Mn7SnO12 in R-3 by PBE+U -> largest atomic spin magnetic moment 4.010 μ_B